Ca3Cu8O11 (P2/m) by r2SCAN+U+rVV10 => calculated density 5.15 g/cm³, energy above the lowest-energy combination of other phases 68 meV/atom
La2O12S2Te2 (P2_1/c) by r2SCAN+rVV10 => calculated density 4.73 g/cm³, energy above the lowest-energy combination of other phases 58 meV/atom, cohesive energy of the solid 5.11 eV per atom